DFT results

## HfSeTe, ultrathin sheet
DFT-HSE06 results
calculated smallest direct gap: 1.212 eV

## orthorhombic Pb2SbNbO6 (space group Amm2), +2.4% biaxial strain in the (001) plane
DFT-r2SCAN results
calculated smallest direct gap: 1.213 eV

## trigonal ZnS (space group P3m1), +6.75% shear strain between [1-100] and [11-20]
HSE06@PBE results
calculated smallest direct gap: 2.975 eV
experiment: unstrained ZnS (zincblende, F-43m): band gap = 3.68 eV (300 K)

## GaAlNP (space group Cm), -2% biaxial strain in the (010) plane
HSE06@PBE results
calculated smallest direct gap: 1.141 eV

## rhombohedral perovskite KNbO3
DFT-HSE06 results
calculated smallest direct gap: 4.536 eV

## BaHfS3 (space group Pm-3m)
DFT-PBE results
calculated smallest direct gap: 1.115 eV

## ordered ZrAsCl0.5Br0.5, ultrathin sheet
HSE06@PBE results
calculated smallest direct gap: 1.847 eV

## orthorhombic Mg2HgSe2S (space group Cmc2_1)
DFT-r2SCAN results
calculated smallest direct gap: 2.041 eV